Calculated properties

Compound & Theory & Remark & Forward energy barrier measured from the nearest reactant-side minimum along the reaction path [eV] & E$_{TS}$ − E(local minimum just after the TS) [eV] \\
\hline
the reaction CHC* → C2* + H* on IrAl(110) & non-spin-polarized r2SCAN+rVV10//rev-vdW-DF2 in VASP & the same calculation in rev-vdW-DF2 missed its lab check; these minima needn't be the lowest & 1.064 & 0.886 \\